DFT results

## ScZnIn2 (P4/mmm)
PET-OMAD-S (machine-learned potential) results
remark: without LO-TO splitting
highest Γ-point phonon frequency: 229 cm⁻¹

## HfTiCSi (Pmn21)
HSE06 results
remark: doubtful: it includes the strain energy of another functional's geometry
formation energy: -0.5 eV/atom

## CoMo3 (Immm)
PBEsol results
νH: 0.342
longitudinal sound speed in the polycrystalline material: 6.082 km/s
transverse wave speed cT in a polycrystalline solid: 2.980 km/s
Debye temperature from elastic wave velocities: 411.4 K

## FePtSi2 (P4/mmm)
mBEEF results
formation energy: -0.3 eV/atom